{"formula": "otherwise hydrogen-terminated Si(110) surface", "case": "loss peak (mostly the Si-H stretch of SiH bonded to three Si) in the infrared difference spectrum (after less before, reacting groups only, field normal to the surface, 20 cm-1 line width) of the step AsH3(g) → AsH2* + H* (at two bonded surface atoms (bare Si and bare Si)), slab model with a cell area of 1.3 nm²", "xc": "r2SCAN+rVV10", "remark": "not checked against measurements; this method's intensities are noisy on Si and Ge, and weak ones by twofold or more; the product may have lower forms", "decrease in IR intensity per cell (single-line equivalent, matched by peak height) [km/mol]": 15}
{"formula": "SiC", "sg": "F-43m", "case": "slip by 1/6[11-2] on (111), in the glide set, under 3% tensile strain along the plane's normal, counting the work against that constant stress", "xc": "r²SCAN", "remark": "not checked against measurements", "γ_us (normal relaxation only) [mJ/m²]": 2868, "fractional slip displacement at the energy maximum, relaxed only along the plane normal": 0.5, "maximum restoring stress, relaxation along the plane normal only [GPa]": 51.78, "GSFE at full slip (normal relaxation only) [mJ/m²]": -10.0}
{"formula": "oxygen vacancy occupied by one hydrogen atom in amorphous InGaZnO4 (quench rate 270 K/ps)", "xc": "HISS", "remark": "a learned potential made the glass; not checked against measurements; leaves out sites that trap nothing; some of its traps are shallow in r2SCAN, and may ionise in a larger cell", "transition energy E(+1/-1), standard deviation over sites [eV]": 0.41, "site-to-site standard deviation of the +1/-1 thermodynamic transition level, allowing any energy-lowering hop in each charge state [eV]": 0.35}
{"formula": "reaction RhO(MeCp)* → Rh(MeCp)* + O* on Rh(211)", "xc": "rev-vdW-DF2", "remark": "this method missed its lab check", "energy barrier for the surface reaction from the adsorbed initial state [eV]": 0.09}
{"formula": "gaseous EtPO3H2", "case": "name: ethylphosphonic acid", "xc": "ωB97M-V without VV10//ωB97X-D3(BJ)", "magnitude of the dipole moment [D]": 1.47, "mean electronic polarisability at zero frequency [Å3]": 8.74}
{"formula": "2H-tungsten diselenide", "sg": "P6_3/mmc, No. 194", "case": "Cr(W), atoms exchanged with reservoirs of the pure elements", "xc": "r2SCAN+rVV10 with HSE06 band edges", "remark": "a lower state may be missing; not checked against measurements", "formation energy for E_F in the middle of the band gap [eV]": 0.69, "thermodynamically stable charge state at E_F = E_VBM + E_g/2 [e]": 0.00}
{"formula": "a-MgSiO3", "case": "reaction Si-O + NH3 → Si-NH2 + H-O of one molecule with one Si-O bond, at one 1.56 Å bond picked for a low transition state and for a low product, with the attacked Si bonded to 4 O, and the leaving O to 1 Si and 1 Mg at an angle of 135° to the bond", "xc": "PBE0-D3(BJ) on r2SCAN+rVV10 geometries", "remark": "not checked against measurements; a learned potential made the glass; other bonds change too; the search is unsure in glasses with a metal", "reactant complex energy with respect to the isolated molecule and the empty glass [eV]": -1.20}
{"formula": "In-Ga-Zn oxide (amorphous, 1:1:2 metal atomic ratio)", "case": "Zn atom (neighbours O at 1.95, 1.98 and 2.07 Å; H at 1.58 Å; nearest metal Zn at 2.81 Å; 1.58 Å from the defect) at an O vacancy holding one H (charge -1; as H on metal; the missing O was bonded to 1 In and 2 Zn; nearest metals Zn at 1.6 Å, Zn at 1.9 Å, In at 2.0 Å, Zn at 3.0 Å and Zn at 3.1 Å)", "xc": "HSE06 on r2SCAN geometries", "remark": "such values missed their lab check; a learned potential made the glass; it may ionize in a larger cell; metals trap two of the electrons, and in HSE06 such forms are almost never as stable as charge +1", "⁶⁷Zn quadrupolar coupling constant C_Q [MHz]": -25.2, "quadrupolar asymmetry": 0.63}
{"formula": "single Co adatom on the Pd(100) surface", "xc": "transition-state theory on RPBE with PBEsol's prefactor", "remark": "the same calculation in r2SCAN+rVV10 missed its lab check on barriers; the slab's magnetism may be an artefact", "jump rate per path along the easiest diffusion direction at 25 °C [s⁻¹]": 0.00099, "jump rate per path along the easiest diffusion direction at 100 °C [s⁻¹]": 1.4, "jump rate per path along the easiest diffusion direction at 250 °C [s⁻¹]": 5200, "jump rate per path along the easiest diffusion direction at 400 °C [s⁻¹]": 500000}
{"formula": "initially clean m-HfO2(001) after O → 2 F exchange at 2.8 O/nm² (rearranged structure)", "case": "removal of one surface atom as HfF4(g), in-plane supercell area: 1.05 nm2", "xc": "RPBE//r2SCAN+rVV10", "remark": "not checked against measurements; an upper bound", "energy cost of removal at the easiest site found, with any ligands abstracted from the surface [eV]": 3.85}
{"formula": "a-In-Zn-O (cation ratio In:Zn = 2:1)", "case": "H atom (neighbours Zn at 1.75 Å (which has 4 O), In at 2.12 Å (5 O); nearest O at 2.40 and 2.56 Å) with the most spin in its sphere at interstitial H (charge 0; as H on metal; nearest metals Zn at 1.7 Å, In at 2.1 Å, Zn at 3.0 Å, Zn at 3.3 Å and In at 3.4 Å)", "xc": "LAK on r2SCAN geometries", "remark": "a learned potential made the glass; the structure isn't a minimum in HSE06; this form is never the stable one in HSE06", "s-orbital spin population in the atom's PAW sphere [electrons]": 0.195}
{"formula": "clean α-Al2O3(0001) surface", "case": "C atom (bonded to 2 F and C, and to O of the surface) of intact adsorbed hexafluorobutadiene, adsorbate coverage of 0.73 per nm²", "xc": "r2SCAN on r2SCAN+rVV10 geometries", "Bader atomic charge q(C) in the electronic ground state [e]": 1.85, "atoms-in-molecules (AIM) charge on C with the core vacancy present and its charge counted [e]": 0.73, "gain in QTAIM electron population of the adsorbate due to the core hole (exaggerates the charge transfer)": 0.64}
{"formula": "CNC(CH2)NC(a) → CH2CNC(a) + CN(a) on oxygen-precovered ruthenium (0001) at 9.8 O nm⁻²", "case": "simulation cell of 1.02 nm² in the surface plane", "xc": "rev-vdW-DF2", "C-N separation at the saddle point for the dissociating bond [angstrom]": 2.31, "magnitude of the imaginary vibrational wavenumber at the saddle point, slab kept rigid [cm^-1]": 204, "Q_ads^TS (Bader, net) [e]": -0.54, "ZPE difference between transition state and initial state [eV]": -0.10}
{"formula": "solid C12H28O4Si (SMILES CC(C)O[Si](OC(C)C)(OC(C)C)OC(C)C)", "case": "molecular crystal, space group I41/a, 2 formula units per primitive cell", "xc": "r2SCAN+rVV10//rev-vdW-DF2", "remark": "the same calculation in rev-vdW-DF2 missed its lab check on differences between like compounds; melting and decomposition are ignored", "decimal logarithm of the saturated vapour pressure in Pa at 0 °C": -1.2, "decimal logarithm of the saturated vapour pressure in Pa at 25 °C": 0.5, "decimal logarithm of the saturated vapour pressure in Pa at 50 °C": 1.9, "decimal logarithm of the saturated vapour pressure in Pa at 100 °C": 4.2, "sublimation temperature at 1 Torr vapor pressure [K]": 327}
{"formula": "intermediate of the gas-phase ligand exchange Ru(Me-amd)2(CO)2 + BH3 → RuH(Me-amd)(CO)2 + BH2N(C(CH3)(NCH3))(CH3)", "case": "singlet, with both the old and the new bonds; Me-amd: N,N'-dimethylacetamidinate", "xc": "PBE0-D3(BJ)//ωB97X-D3(BJ)", "remark": "not checked against measurements", "enthalpy relative to the separated reactants at 298 K [kJ/mol]": -205.9}
{"formula": "a-Si3N4 surface model with 4.3 NH2 sites and 4.3 NH sites per nm²", "case": "etch step (*N)2SiF2 + HF(g) + NH3(g) → (*N)SiF3 + *NH + NH3(g) (HF breaking the Si-N back bond, with NH3 as the proton's relay; once the site has reacted with 1 HF), site: Si, initial bonds: F 1.59 Å, F 1.61 Å, N 1.73 Å, N 1.75 Å, bond broken: 1.75 Å, cell area: 1.16 nm²", "xc": "HSE06-D3(BJ)//r2SCAN+rVV10", "remark": "r2SCAN+rVV10 missed its lab check on barriers; a lower path may exist; its edge-sharing tetrahedra may be unusually reactive; one patch of a glass that a learned potential made; one site of one small amorphous model; the surface is metastable, as it has a lower form", "activation energy from the adsorbed state [eV]": 1.44, "ΔE‡ measured from the separated reactants [eV]": 0.23, "reverse activation energy relative to the adsorbed products [eV]": 1.96}